First-principles data

y-Y2Si2O7, substitutional Lu on the Y site (Lu_Y), 1 in every 8 substituted by GAM (remark: doubtful: it includes the strain energy of another functional's geometry) => energy of substitution 0.3 eV